Computed values

K₂Na₂Pb₂P₃N in Fmm2 by PET-MAD-S 1.6 (machine-learned potential) (remark: doubtful: the cell and its end members may not have kept one structure) -> ΔE_mix vs. P-4m2 KNaPbN₂ and P-4m2 KNaPbP₂ 15.22 meV/atom